Calculations on the reaction O-SiH2I* + OH → O-SiH2(OH)* + I (ligand's substitution by a radical; following O-H* + SiH2I2 → O-SiH2I* + HI; the grafted Si is bonded to one O of the surface) on α-cristobalite SiO2(101) surface with a single-silanol density of 4.9 nm⁻² (1.63 nm² surface cell) with r²SCAN+rVV10 (remark: not checked against measurements; the products apart lie too high, without the free I atom's spin-orbit coupling) yield an energy change on going from the separated reactants to the separated products of -2.07 eV and an E_des of the gaseous product of 0.24 eV.

With r²SCAN+rVV10, we obtain for the reaction GeCl3* → GeCl2* + Cl* (decomposition of an adsorbed fragment; the group's Cl moves to a surface Ge atom that is two bonds from its site, and its Ge atom bonds to a surface Ge atom that is two bonds from its site) at the two atoms of one dimer (Ge-GeCl3 and Ge-Cl) on otherwise clean Si(001)-2×1, with its top layer of Ge (2.36 nm² cell) (remark: not checked against measurements) a ΔE to the best-site product found of -0.47 eV.

With HSE06-D3(BJ)//r²SCAN+rVV10 with a ωB97M-V cluster correction, we obtain for the etch step (*Ge)GeH2F → *GeH + GeHF(g) (GeHF leaving) on Ge(111):H (1 H per top Ge) (1.25 nm² surface cell) (remark: r2SCAN+rVV10 missed its lab check on desorption) an energy of reaction to form the isolated products of 1.60 eV.

With rev-vdW-DF2, we obtain for the reaction SiH4* → SiH3* + H* on Si-terminated IrSi(011) (axes b < a < c) precovered with 4.4 PF3 per nm² (surface cell area 1.57 nm²) (remark: not checked against measurements; an adsorbed state may be short-lived) a reaction energy at infinite separation of the adsorbed species of -0.62 eV.

Calculations on cyclo[CH2CH2CH2CH2CH2CH]_ads → cyclo[CH2CH2CH2CH2CHCH]_ads + H_ads at the rhodium (100) surface with optB88-vdW//rev-vdW-DF2 (remark: not checked against measurements) yield a reaction energy at infinite separation of the adsorbed species of -0.31 eV.

With optB88-vdW//rev-vdW-DF2, we obtain for Cu(CF2C(O)CHC(CF3)O)* → Cu* + CF2C(O)CHC(CF3)O* at the Al/Cu-terminated η2-CuAl(001) surface, with axes labelled so that b < c < a (remark: this method puts whole depositions too far uphill) a reaction energy at infinite separation of the adsorbed species of -0.29 eV.

Calculations on the reaction Zr(N(CH3)2)3(Cp)* → Zr(N(CH3)2)2(Cp)* + N(CH3)2* on Al-terminated D023-ZrAl3(110) with optB88-vdW//rev-vdW-DF2 (remark: this method puts whole depositions too far uphill) yield a reaction energy at infinite separation of the adsorbed species of -2.02 eV.

Calculations on the elementary step Ir(cyclo[CCHCHCHCH])(C2H4)2(ads) → Ir(C2H4)2(ads) + cyclo[CCHCHCHCH](ads) on the Ir(100) surface with RPBE//rev-vdW-DF2 (remark: this method puts whole depositions too far uphill; an adsorbate's ring lies on the surface, and has nearly left its metal; a bond is so stretched that an adsorbate may be little more than its pieces) yield a reaction energy at infinite separation of the adsorbed species of -0.23 eV.

Calculations on the reaction Zn-O + HCl → Zn-Cl + H-O of one molecule with one Zn-O bond in non-crystalline InGaZnO4 (3 typical bonds, averaged) with rev-vdW-DF2 on r²SCAN+rVV10 geometries (remark: the same calculation in r2SCAN+rVV10 missed its lab check on reaction energies; a learned potential made the glass; the search is unsure in glasses with a metal; many such bonds gave no path; at some sites the attacked bond doesn't fully break; at some sites it includes a lasting rearrangement of the glass) yield a reaction energy relative to the gas-phase molecule and the pristine glass (negative = exothermic) of 0.96 eV.

With HSE06-D3(BJ)//r²SCAN+rVV10, we obtain for the ligand transfer F* + BCl3 → Cl* + BFCl2, which hands Cl to a top Zr atom (originally bonded to 5 F and 3 O; already with 1 Cl in place of as many F) on fluorinated monoclinic ZrO2(-111), with 18.0 F per nm² (1.33 nm² cell) (remark: not checked against measurements; a surface atom is also pulled from its site; the product has a lower form; the starting surface has a lower form; the surface is metastable, as it has a lower form) an energy change of reaction, separated reactants to products after desorption of 0.12 eV and a desorption energy (E_des) of the gas-phase product of 0.39 eV.

With rev-vdW-DF2 on r²SCAN+rVV10 geometries, we obtain for the reaction Sn-O + CH3OH → Sn-OCH3 + H-O of one molecule with one Sn-O bond in amorphous SnO2 (at one 2.13 Å bond picked as typical, with the attacked Sn bonded to 6 O, and the leaving O to 3 Sn at angles of 99° and 105° to the bond) (remark: the same calculation in r2SCAN+rVV10 missed its lab check on reaction energies; a learned potential made the glass; other bonds change too; the search is unsure in glasses with a metal; the molecule falls apart with no barrier; the attacked bond doesn't fully break; includes a lasting rearrangement of the glass) a reaction energy relative to the gas-phase molecule and the pristine glass (negative = exothermic) of 2.41 eV.

Calculations on Co(tmeda)Cl2* + AlCl3* → Co(tmeda)Cl* + AlCl4* on the Al/Co-terminated CoAl(110) surface (tmeda: tetramethylethylenediamine) with rev-vdW-DF2 (remark: this method puts whole depositions too far uphill; a bond is so stretched that an adsorbate may be little more than its pieces) yield a reaction energy at infinite separation of the adsorbed species of -1.03 eV.